Within r2SCAN meta-GGA, La3Ir2Si4 (space group C2/m) is found to have an imaginary dielectric function ε2 (interband only) at 3 eV of 13 and an imaginary dielectric function ε2 (interband only) at 5 eV of 9.5. Within r2SCAN meta-GGA, orthorhombic PtSi is found to have an imaginary dielectric function ε2 (interband only) at 0.5 eV of 32, an imaginary dielectric function ε2 (interband only) at 0.75 eV of 11, an imaginary dielectric function ε2 (interband only) at 1 eV of 13, an imaginary dielectric function ε2 (interband only) at 1.25 eV of 10, an imaginary dielectric function ε2 (interband only) at 1.5 eV of 9.7 and an imaginary dielectric function ε2 (interband only) at 2 eV of 12.